Computed values

[rev-vdW-DF2] conversion of surface-bound Al(CH₃)₂ and MoO₂Cl₂ into surface-bound Al(CH₃)₂Cl and MoO₂Cl on Mo(111) (remark: this method missed its lab check; a lower minimum lies just before the saddle; the top lies below the separated reactants or products): activation barrier from the separately adsorbed reactants = -0.04 eV